RPBE predicts that grain-boundary diffusion of P along the (11-23)[1-100] symmetric tilt boundary of hcp Ru (remark: the same calculation in r2SCAN missed its lab check) has an E$_{segr}$ vs the solute in its ground-state site in bulk Ru (<0 = bound) of -1.60 eV.